Computed values

formula, system, method, remark, result
gaseous WHCl5, name: pentachlorohydridotungsten, ωB97M-V//ωB97X-D3(BJ), not checked against measurements; far from the other functionals, anion vertical detachment energy 4.23 eV
gaseous Y(EtCp), name: (ethylcyclopentadienyl)yttrium, r²SCAN-D4//ωB97X-D3(BJ), not checked against measurements, anion vertical detachment energy 0.87 eV
gaseous CoCl(CO), name: carbonylchlorocobalt, ωB97M-V//ωB97X-D3(BJ), not checked against measurements; spin-contaminated, anion vertical detachment energy 1.89 eV
gaseous SrI, name: strontium monoiodide, PBE0-D3(BJ)//ωB97X-D3(BJ), "not checked against measurements; probably a little low, as the bonds to iodine come out too short", anion vertical detachment energy 1.18 eV
gaseous Ir(OH)3, name: trihydroxoiridium, ωB97M-V//ωB97X-D3(BJ), not checked against measurements; spin-contaminated, anion vertical detachment energy 2.32 eV
gaseous InH3(PMe3), name: trihydrido(trimethylphosphine)indium, B2GP-PLYP-D3(BJ)//ωB97X-D3(BJ), not checked against measurements; the ion is at best metastable, anion vertical detachment energy (the anion is in loosely held pieces) 1.38 eV
gaseous SiH2(PMe3), name: dihydrido(trimethylphosphine)silicon, ωB97M-V//ωB97X-D3(BJ), not checked against measurements; the ion is at best metastable, anion vertical detachment energy (the anion is in loosely held pieces) 1.20 eV
gaseous AlCl2(dmp), name: dichloro(3-dimethylaminopropyl)aluminium, PBE0-D3(BJ)//ωB97X-D3(BJ), not checked against measurements; the ion is at best metastable, anion vertical detachment energy 1.52 eV
gaseous TaOI2, name: diiodooxotantalum, r²SCAN-D4//ωB97X-D3(BJ), "not checked against measurements; a ground state's spin is unsure; probably a little low, as the bonds to iodine come out too short", anion vertical detachment energy 2.06 eV
gaseous H2S2, name: disulfane, ωB97M-V//ωB97X-D3(BJ), not checked against measurements, anion vertical detachment energy 2.28 eV
gaseous VF4, name: vanadium tetrafluoride, r²SCAN-D4//ωB97X-D3(BJ), not checked against measurements, anion vertical detachment energy 3.26 eV
gaseous Si(CH2Ph)F3, name: (benzyl)trifluorosilane, r²SCAN-D4//ωB97X-D3(BJ), not checked against measurements; the ion is at best metastable, anion vertical detachment energy 1.59 eV
gaseous CH2=CHCN, name: acrylonitrile, PBE0-D3(BJ)//ωB97X-D3(BJ), not checked against measurements; more diffuse functions might bind the anion more; the ion is at best metastable, anion vertical detachment energy 0.24 eV
gaseous CH2(SiCl3)2, name: bis(trichlorosilyl)methane, r²SCAN-D4//ωB97X-D3(BJ), not checked against measurements, anion vertical detachment energy 2.97 eV
gaseous Ir(thd)(CO), "name: carbonyl(2,2,6,6-tetramethyl-3,5-heptanedionato)iridium", r²SCAN-D4//ωB97X-D3(BJ), not checked against measurements; an electronic state is unsure, anion vertical detachment energy 2.34 eV
gaseous SiF3(OiPr), name: trifluoro(isopropoxy)silane, B2GP-PLYP-D3(BJ)//ωB97X-D3(BJ), not checked against measurements; the ion is at best metastable, anion vertical detachment energy 1.89 eV
gaseous c-C5HF7, "name: 1,3,3,4,4,5,5-heptafluorocyclopentene", B2GP-PLYP-D3(BJ)//ωB97X-D3(BJ), not checked against measurements, anion vertical detachment energy 1.77 eV
gaseous Ta(NtBu)(NH2), name: amido(tert-butylimido)tantalum, B2GP-PLYP-D3(BJ)//ωB97X-D3(BJ), not checked against measurements, anion vertical detachment energy 1.19 eV
gaseous AlCl(NH3), name: amminechloroaluminium, PBE0-D3(BJ)//ωB97X-D3(BJ), not checked against measurements; the ion is at best metastable, anion vertical detachment energy (the anion is in loosely held pieces) 0.54 eV
gaseous Rh(iPr-amd)(CO), "name: carbonyl(N,N'-diisopropylacetamidinato)rhodium", ωB97M-V//ωB97X-D3(BJ), not checked against measurements; spin-contaminated, anion vertical detachment energy 1.66 eV
gaseous AlH3(OH2), name: aquatrihydridoaluminium, ωB97M-V//ωB97X-D3(BJ), not checked against measurements; the ion is at best metastable, anion vertical detachment energy (the anion is in loosely held pieces) 1.34 eV
gaseous Rh(NH3), name: amminerhodium, PBE0-D3(BJ)//ωB97X-D3(BJ), not checked against measurements; more diffuse functions might bind the anion more; the ion is at best metastable, anion vertical detachment energy 0.31 eV
gaseous SiHF3, name: trifluorosilane, r²SCAN-D4//ωB97X-D3(BJ), not checked against measurements; the ion is at best metastable, anion vertical detachment energy 1.89 eV
gaseous AuCl(PMe3), name: chloro(trimethylphosphine)gold, PBE0-D3(BJ)//ωB97X-D3(BJ), not checked against measurements; the ion is at best metastable, anion vertical detachment energy (the anion is in loosely held pieces) 2.55 eV
gaseous TaEtCl, name: chloro(ethyl)tantalum, CCSD(T)//ωB97X-D3(BJ), not checked against measurements; a ground state's spin is unsure, anion vertical detachment energy 1.34 eV
gaseous SiMe3(NCO), name: (isocyanato)trimethylsilane, CCSD(T)//ωB97X-D3(BJ), not checked against measurements; the ion is at best metastable, anion vertical detachment energy 1.04 eV
gaseous IrO2F, name: fluorodioxoiridium, ωB97M-V//ωB97X-D3(BJ), not checked against measurements; spin-contaminated, anion vertical detachment energy 3.09 eV
gaseous ZrMe2, name: dimethylzirconium, CCSD(T)//ωB97X-D3(BJ), not checked against measurements, anion vertical detachment energy 0.89 eV
gaseous Zr(OMe)2, name: dimethoxozirconium, CCSD(T)//ωB97X-D3(BJ), not checked against measurements, anion vertical detachment energy 0.80 eV
gaseous FeF(CO)2, name: dicarbonylfluoroiron, ωB97M-V//ωB97X-D3(BJ), not checked against measurements; spin-contaminated, anion vertical detachment energy 2.19 eV
gaseous Ni(acac)2, name: bis(acetylacetonato)nickel, ωB97M-V//ωB97X-D3(BJ), not checked against measurements, anion vertical detachment energy 1.37 eV
gaseous Ir(OMe), name: methoxoiridium, CCSD(T)//ωB97X-D3(BJ), "not checked against measurements; a ground state's spin is unsure; not a one-electron transition, so may not be a spectrum's first strong band", anion vertical detachment energy 1.55 eV